Simulation summary

Crystal & Symmetry & System & Functional & Remark & Classical capture barrier from the configuration-coordinate curves (electron capture at charge +1) [eV] & Marcus capture barrier (electron capture at charge +1) [eV] \\
\hline
monoclinic HfO2 & P21/c & interstitial Mo, net spin 1 μB at charge +1 and 0 μB at charge 0 & DD-r2SCAN & the spin is unsure; such barriers missed their lab check, and real ones can be far lower & 0.20 & 0.16 \\